DFT results

crystal	symmetry	theory	result
HfTi2Mg	P4/mmm	PET-MAD-S 1.6 (machine-learned potential)	second-order elastic constant C44 54.59 GPa; Poisson's ratio (Voigt–Reuss–Hill average) 0.349; vL (polycrystal) 4.391 km/s; transverse acoustic velocity vT in polycrystalline form 2.117 km/s; θD^el 263.3 K
Pd2CuZn5	I4/mmm	MACE-MPA-0 (machine-learned potential)	second-order elastic constant C44 65.42 GPa; Poisson's ratio (Voigt–Reuss–Hill average) 0.344; vL (polycrystal) 4.328 km/s; transverse acoustic velocity vT in polycrystalline form 2.111 km/s; θD^el 292.5 K
ordered HgS0.8Te0.2	R3m	Stillinger-Weber (force field)	second-order elastic constant C44 19.07 GPa; Poisson's ratio (Voigt–Reuss–Hill average) 0.353; vL (polycrystal) 3.356 km/s; transverse acoustic velocity vT in polycrystalline form 1.599 km/s; θD^el 179.5 K
TiNiIn	P-62m	MACE-MPA-0 (machine-learned potential)	second-order elastic constant C44 66.89 GPa; maximum phonon frequency at Γ (simulation cell) 228.4 1/cm; Poisson's ratio (Voigt–Reuss–Hill average) 0.349; vL (polycrystal) 4.953 km/s; transverse acoustic velocity vT in polycrystalline form 2.386 km/s; θD^el 316.2 K
Mg3IrNi2In3	P-62m	MACE-MPA-0 (machine-learned potential)	second-order elastic constant C44 31.13 GPa; Poisson's ratio (Voigt–Reuss–Hill average) 0.314; vL (polycrystal) 3.965 km/s; transverse acoustic velocity vT in polycrystalline form 2.066 km/s; θD^el 264.5 K
KNa2VO4	I-42m	PET-MAD-S 1.6 (machine-learned potential)	second-order elastic constant C44 21.23 GPa; Poisson's ratio (Voigt–Reuss–Hill average) 0.309; vL (polycrystal) 5.124 km/s; transverse acoustic velocity vT in polycrystalline form 2.692 km/s; θD^el 364.4 K
CdInPTe	R3m	DFT (PBEsol)	second-order elastic constant C44 16.97 GPa; Poisson's ratio (Voigt–Reuss–Hill average) 0.324; vL (polycrystal) 3.803 km/s; transverse acoustic velocity vT in polycrystalline form 1.942 km/s; θD^el 209.9 K
Mg4Bi2O	I4/mmm	MACE-MPA-0 (machine-learned potential)	second-order elastic constant C44 22.03 GPa; Poisson's ratio (Voigt–Reuss–Hill average) 0.234; vL (polycrystal) 3.546 km/s; transverse acoustic velocity vT in polycrystalline form 2.091 km/s; θD^el 252.9 K